| formula | space group | case | theory | result |
|---|---|---|---|---|
| Ni<sub>3</sub>Pt<sub>2</sub>Co<sub>3</sub> | R-3m, No. 166 | - | EAM (force field) | volume 12 Å³ per atom |
| Rh3Zn2In | P4/mmm | - | DFT-PBEsol | lowest optical phonon at the zone centre (negative if imaginary) 102.1 cm⁻¹ |
| α-W | - | uniaxial [110] strain of -1% | GFN1-xTB (tight binding) | energy relative to the unstrained cell 1.877 meV/atom; uniaxial stress, positive in tension -3.692 GPa |
| Pd4Cd3Al | I4/mmm | - | MACE-MPA-0 (machine-learned potential) | bulk modulus 110 GPa |